Calculated properties

Ir2PdGe3 (space group P4/mmm) by r²SCAN → density of states N(E) averaged over approximately E_F ± 0.2 eV 0.684 states/eV per atom, direction-averaged Drude plasma frequency 4.975 eV, Drude ħω_p (ab-plane component) 4.826 eV, ħω_p,c 5.261 eV, direction-averaged resistivity scaling figure of merit (ρ_0λ) 10.77 10⁻¹⁶ Ω m², basal-plane ρλ 11.68 10⁻¹⁶ Ω m²
monoclinic ordered In₀.₅Al₀.₂₅Ga₀.₂₅Te₀.₂₅Se₀.₇₅ (space group Cm, monoclinic) by r²SCANh → theoretical bandgap energy 1.37 eV